DFT results

| crystal | symmetry | system | method | remark | surface energy γ [J/m^2] |
|---|---|---|---|---|---|
| WSb$_{2}$S (010) surface | C2/m, #12 | thickness t = 7.9 Å | MACE-MPA-0 (machine-learned potential) | - | 0.5 |
| CaPt$_{2}$ (10$\bar{1}$0) surface | P6$_{3}$/mmc, #194 | thickness t = 9.3 Å | hybrid DFT (HSE06) | doubtful: it includes the strain energy of another functional's geometry | 1.3 |
| ThPt2 | I4/mmm | (100) surface, 4.1 Å film | PET-OMat-S (machine-learned potential) | - | 1.3 |
| RhNi$_{2}$Zn$_{3}$ (101) surface | P4/mmm, #123 | thickness t = 11.0 Å | MACE-MPA-0 (machine-learned potential) | - | 1.8 |
| BaYPt$_{2}$P$_{2}$ (11$\bar{2}$0) surface | P$\bar{3}$m1, #164 | thickness t = 8.2 Å | MACE-MPA-0 (machine-learned potential) | - | 1.0 |
| In$_{2}$Ga$_{2}$S$_{3}$Se$_{3}$ (100) surface | C2, #5 | thickness t = 19.0 Å | hybrid DFT (HSE06) | doubtful: it includes the strain energy of another functional's geometry | 0.3 |
| Y2PTe | P63/mmc | (11-20) surface, 10.1 Å film | r2SCAN+SOC | doubtful: it includes the strain energy of another functional's geometry | 1.1 |
| La$_{2}$NiSn$_{4}$ (010) surface | Amm2, #38 | thickness t = 6.8 Å | DFT (r2SCAN) | - | 1.1 |